Computed values

When a free-standing (010) film of 6 cation layers cut from polar orthorhombic (Pca21) HfO2 (polar axis c, at -1.5% biaxial strain, bare) is calculated with HSE06 on r2SCAN+rVV10 geometries (remark: not checked against measurements; the k-mesh can miss a band edge), the average bulk-based EA of the two surfaces is 2.58 eV.
We ran r2SCAN+rVV10 on a free-standing (110) film of 8 cation layers cut from polar orthorhombic (Pca21) Hf0.5Zr0.5O2 (polar axis c, Hf and Zr in alternate planes, with 1 HF taken up on each face per 37 Å² cell) (remark: not checked against measurements; sensitive to the arrangement of H; the k-mesh can miss a band edge) and found that its average bulk-based EA of the two surfaces is 3.01 eV.
When an isolated slab with 8 metal-atom layers built from bulk ferroelectric Pca21 ZrO2 in the (011) orientation (biaxially strained by -1.5%, positive and negative faces capped with OH⁻ and H⁺ respectively, 1 of each per 37 Å² cell, polar axis [001]) is calculated with one-shot HSE06 on r2SCAN+rVV10 orbitals and geometries (remark: not checked against measurements; sensitive to the arrangement of H; the k-mesh can miss a band edge), the EA (bulk band edge, positive polar face) is 2.27 eV and the electron affinity (EA) based on the bulk conduction band edge, on the face with negative polarisation charge is 1.39 eV.